Simulation summary

Rb$_2$O$_2$ (rubidium peroxide) (Immm, no. 71), (011) surface, Rb-terminated, with O beneath by r2SCAN (remark: The ionisation energy lies outside the usual range, so it may be wrong) → outward relaxation of surface Rb atoms relative to the slab center 0.02 Å
Fe$_5$Si (P-3m1, no. 164), (0001) surface, terminated by half a plane of Si, with Fe beneath by r2SCAN → E$_{surf}$ 2.4 J/m²